At the r2SCAN level, K2ThMo3O12 in C2/c shows a field gradient Vzz (K) of 1.28 ×10²¹ V/m², a field gradient's asymmetry (K) of 0.59, a quadrupole coupling size (K) of 1.87 MHz, a highest NQR line (K) of 0.985 MHz, a field gradient Vzz (Th) of 17.4 ×10²¹ V/m² and a field gradient's asymmetry (Th) of 0.97.

According to r2SCAN, LaZn3N3 in P63/mmc has a field gradient Vzz (La) of -8.42 ×10²¹ V/m², a field gradient's asymmetry (La) of 0.00, a quadrupole coupling size (La) of 41.9 MHz and a highest NQR line (La) of 8.99 MHz.